Calculated properties

According to PBEsol, a neutral vanadium vacancy defect (site 1 of 3) in V$_3$NbO$_8$ in Pm (24-atom cell, from the pure elements) has an E$_f$ of 3.25 eV.

According to WC, Mn2Co4SiGe in P4/mmm has a magnetic moment of 1.25 Bohr magnetons per atom.